DFT results

When Ge<sub>3</sub>Si<sub>7</sub> (Cm) (+2% biaxial strain parallel to (100), zero out-of-plane strain) is calculated with DFT-LDA, the calculated smallest direct gap is 0.827 eV. When K2BiCPO7 (P21/m) (+1.5% uniaxial strain along [100]) is calculated with GGA-PBEsol, the calculated smallest direct gap is 3.966 eV.